Computed values

compound	system	functional	remark	result
supported gold cluster of 2 atoms on uncovered CoSi2(111) (Si-Co-Si trilayer-terminated)	lowest heaped or upright form	r2SCAN+rVV10	the heaped form may be barely stable, or a saddle	r_min(Au-Au) within the cluster 2.51 Å; nearest-neighbour distance to surface Co 2.51 Å; Σq_Bader over the cluster atoms -0.52 e; total Hirshfeld spin moment of the cluster 0.0 μ_B; adhesion energy relative to the free cluster frozen in its supported geometry (positive = bound) 3.21 eV
6-atom gold cluster on the bare (110) surface of rutile TiO2	lowest flat-lying form	r2SCAN+rVV10	depends on the slab's thickness	r_min(Au-Au) within the cluster 2.53 Å; nearest-neighbour distance to surface O 2.26 Å; Σq_Bader over the cluster atoms 0.13 e; total Hirshfeld spin moment of the cluster 0.0 μ_B; adhesion energy relative to the free cluster frozen in its supported geometry (positive = bound) 4.99 eV